CaAg<sub>2</sub>S<sub>2</sub> (P-3m1, #164)
functional: DFT (r2SCAN)
density: 5.123 g/cm³
mean distance to the nearest neighbour: 2.682 Å
lattice constant a: 4.178 Å
lattice constant c: 6.861 Å
mean distance from the Ca site to its 6 nearest neighbours: 2.865 Å